Computed values

Calculations on a Bi_Te center (site 1 of 2) in Pt4S3Se3Te2 (P1, #1) (1/4 substitution) with r²SCAN+D3(BJ)+SOC (remark: doubtful: it includes the strain energy of another functional's geometry) yield a substitution energy of 0.27 eV.
Calculations on a Mo_W center in WFeCo2 (P4/mmm, #123) (1/8 substitution) with r²SCAN yield a substitution energy of 0.17 eV.
With GGA-PBEsol, we obtain for Si substituting for C in TiTaC2 (I41/amd) (1 in 16) a substitution energy of 3.59 eV.
With r²SCAN, we obtain for a Mn_Cu center in Sr2Cu (I4/mcm, #140) (1/8 substitution) a substitution energy of 0.46 eV.
With GGA-PBEsol, we obtain for an Y_Ca center in SrCa2Mg9 (R-3m, #166) (1/8 substitution) a substitution energy of 0.15 eV.
With r²SCAN+D3(BJ)-ATM, we obtain for a Sn_Al center in Sr2AlBiO6 (P2_1/c, #14) (1/4 substitution) a substitution energy of 3.58 eV.
Calculations on an In_Zn center in Cr4ZnC2P (P-6m2, #187) (1/4 substitution) with r²SCAN (remark: doubtful: the cells may be in different spin or electronic states, so their differences needn't come from the stated change) yield a substitution energy of -1.87 eV.
With PET-OMat-S+D3(BJ) (machine-learned potential), we obtain for Mo substituting for Si in stannite Cu2ZnSiTe4 (I-42m) (1 in 5) a substitution energy of 1.58 eV.
Calculations on a Sr_Na center in KNa2BO3 (Pmmn, #59) (1/8 substitution) with GGA-PBEsol yield a substitution energy of 0.34 eV.
With HSE, we obtain for an Au_Ag center (next to 8 Ag and 4 Sn) in Ag5Sn2 (P-1, #2) (1/20 substitution) a substitution energy of -0.15 eV.
With PET-OMat-S (machine-learned potential), we obtain for a Cd_Bi center (site 2 of 2) in LaScBi2O6 (R3, #146) (1/6 substitution) a substitution energy of 1.07 eV.
With r²SCAN+SOC, we obtain for Ca substituting for Pt in PtTe2 (P-3m1) (1 in 18) (remark: doubtful: it includes the strain energy of another functional's geometry) a substitution energy of -1.37 eV.